DFT results

[HSE06+D3] Zr3TiSSe7 (space group #156), (0001) biaxial strain, ε∥ = +3.6%, ε⊥ = 0 (remark: doubtful: two programs disagree under rVV10): total energy per atom referenced to zero strain = 26.55 meV per atom
[PET-MAD-S 1.6 (machine-learned potential)] AlKSiO4 (space group #82), (001) biaxial strain, ε∥ = -1.5%, ε⊥ = 0: total energy per atom referenced to zero strain = 3.269 meV per atom, average in-plane normal stress (+ tensile, − compressive) = -2.349 GPa
[HSE06 hybrid DFT] TiPt2Al (space group P4/mmm), -2% biaxial strain in the (001) plane (remark: doubtful): total energy per atom referenced to zero strain = 14.59 meV per atom
[MACE-MPA-0 (machine-learned potential)] CdPb3Se4 (space group #123), (100) biaxial strain, ε∥ = +2%, ε⊥ = 0: total energy per atom referenced to zero strain = 7.171 meV per atom, average in-plane normal stress (+ tensile, − compressive) = 1.917 GPa
[GAM] SnIn2S (space group #122), (001) in-plane biaxial strain of +1.5%: total energy per atom referenced to zero strain = 1.832 meV per atom, average in-plane normal stress (+ tensile, − compressive) = 0.576 GPa
[PET-OMat-S (machine-learned potential)] SnCoO3 (space group #148), [0001] axis strained uniaxially by -1%: total energy per atom referenced to zero strain = 0.542 meV per atom, uniaxial normal stress (compression negative) = -1.461 GPa
[optPBE-vdW] Al3Ga3As2Sb4 (space group #156), (10-10) in-plane biaxial strain of -2.4%: total energy per atom referenced to zero strain = 11.18 meV per atom, average in-plane normal stress (+ tensile, − compressive) = -2.679 GPa
[PET-OMat-S (machine-learned potential)] La2YbO4I (space group #123), (001) in-plane biaxial strain of +1%: total energy per atom referenced to zero strain = 2.231 meV per atom, average in-plane normal stress (+ tensile, − compressive) = 1.796 GPa
[DFT (PBEsol)] In3Pd2 (space group #164), (0001) in-plane biaxial strain of +2.4% (remark: doubtful): total energy per atom referenced to zero strain = 12.46 meV per atom
[DFT (PBEsol)] ScAuAl (space group P-62c), -0.8% biaxial strain in the (10-10) plane (remark: doubtful: the k-mesh, or the interpolation on it, may be too coarse): total energy per atom referenced to zero strain = 1.403 meV per atom
[PET-OMAD-S (machine-learned potential)] BiScS3 (space group #161), (0001) biaxial strain, ε∥ = +2%, ε⊥ = 0: total energy per atom referenced to zero strain = 8.061 meV per atom, average in-plane normal stress (+ tensile, − compressive) = 2.634 GPa
[SevenNet-l3i5+D3(BJ) (machine-learned potential)] InSiTe3 (space group P-31m), +1% biaxial strain in the (0001) plane: total energy per atom referenced to zero strain = 1.385 meV per atom, average in-plane normal stress (+ tensile, − compressive) = 0.715 GPa
[HSE06 hybrid DFT] Sn3Pb4S7 (space group #44), [100] axis strained uniaxially by -3%: total energy per atom referenced to zero strain = 6.429 meV per atom, uniaxial normal stress (compression negative) = -2.138 GPa
[DFT-LDA] GaFeCr2N (space group #123), (001) in-plane biaxial strain of +1.2%: total energy per atom referenced to zero strain = 5.380 meV per atom, average in-plane normal stress (+ tensile, − compressive) = 6.757 GPa
[MACE-MPA-0 (machine-learned potential)] Si7C (space group Pm), +3% biaxial strain in the (100) plane: total energy per atom referenced to zero strain = 15.65 meV per atom, average in-plane normal stress (+ tensile, − compressive) = 4.591 GPa
[PET-OMAD-S (machine-learned potential)] InScS2 (space group #194), (10-10) biaxial strain, ε∥ = +1%, ε⊥ = 0: total energy per atom referenced to zero strain = 1.722 meV per atom, average in-plane normal stress (+ tensile, − compressive) = 1.265 GPa
[BEEF-vdW] Cu2HgSiO4 (space group Pmn21), -0.75% uniaxial strain along [010]: total energy per atom referenced to zero strain = 0.163 meV per atom, uniaxial normal stress (compression negative) = -0.394 GPa
[DFT (PBEsol)] Al6GaNAs6 (space group #8), +2.4% [100] uniaxial strain, lateral dimensions fixed: total energy per atom referenced to zero strain = 4.023 meV per atom, uniaxial normal stress (compression negative) = 2.622 GPa
[r2SCAN meta-GGA] MnPt2Co3 (space group C2/m), +0.75% uniaxial strain along [010] (remark: doubtful): total energy per atom referenced to zero strain = 0.246 meV per atom, uniaxial normal stress (compression negative) = 0.886 GPa
[r2SCAN meta-GGA] Cd5TiSc4 (space group #123), (110) in-plane biaxial strain of -0.5% (remark: doubtful): total energy per atom referenced to zero strain = 0.544 meV per atom, average in-plane normal stress (+ tensile, − compressive) = -0.865 GPa
[MACE-MPA-0 (machine-learned potential)] Al4Ni2PtIr (space group #107), [110] axis strained uniaxially by +1.5%: total energy per atom referenced to zero strain = 0.506 meV per atom, uniaxial normal stress (compression negative) = 0.738 GPa
[rev-vdW-DF2] Sn2ZrS4Se2 (space group #12), (001) in-plane biaxial strain of -1.5%: total energy per atom referenced to zero strain = 4.664 meV per atom, average in-plane normal stress (+ tensile, − compressive) = -2.051 GPa
[SevenNet-l3i5 (machine-learned potential)] B19 PdTi, [100] axis strained uniaxially by -1.2%: total energy per atom referenced to zero strain = 0.710 meV per atom, uniaxial normal stress (compression negative) = -1.210 GPa
[r2SCAN meta-GGA] Y3La5Sb8 (space group #166), (0001) biaxial strain, ε∥ = +2.25%, ε⊥ = 0: total energy per atom referenced to zero strain = 13.24 meV per atom, average in-plane normal stress (+ tensile, − compressive) = 2.746 GPa
[MACE-MPA-0 (machine-learned potential)] RhNb2Ta3 (space group #123), (001) in-plane biaxial strain of +0.75%: total energy per atom referenced to zero strain = 2.196 meV per atom, average in-plane normal stress (+ tensile, − compressive) = 2.643 GPa
[MACE-MPA-0 (machine-learned potential)] TaCu3S3Te (space group #160), [1-100] axis strained uniaxially by +2%: total energy per atom referenced to zero strain = 1.428 meV per atom, uniaxial normal stress (compression negative) = 1.001 GPa
[DFT (PBEsol)] SnHg2Cu4GeSe8 (space group #38), under +2.25% shear between [010] and [100]: total energy per atom referenced to zero strain = 0.443 meV per atom, shearing stress (τ) = 0.282 GPa
[EAM (force field)] Cu3Ti2 (space group #139), under +2.25% shear between [001] and [100]: total energy per atom referenced to zero strain = 1.795 meV per atom, shearing stress (τ) = 1.815 GPa
[r2SCAN+D3(BJ)] SnLa2Br2 (space group #166), (0001) in-plane biaxial strain of -2%: total energy per atom referenced to zero strain = 6.077 meV per atom, average in-plane normal stress (+ tensile, − compressive) = -1.370 GPa
[SevenNet-0 (machine-learned potential)] In2Ca6O (space group #225), (110) in-plane biaxial strain of +1%: total energy per atom referenced to zero strain = 1.044 meV per atom, average in-plane normal stress (+ tensile, − compressive) = 0.580 GPa
[SevenNet-l3i5 (machine-learned potential)] Fe6MnGe6 (space group #191), [11-20] axis strained uniaxially by -1%: total energy per atom referenced to zero strain = 0.672 meV per atom, uniaxial normal stress (compression negative) = -1.605 GPa
[r2SCAN meta-GGA] Mn4N (space group #221), [111] axis strained uniaxially by -0.8% (remark: doubtful): total energy per atom referenced to zero strain = 0.381 meV per atom, uniaxial normal stress (compression negative) = -1.373 GPa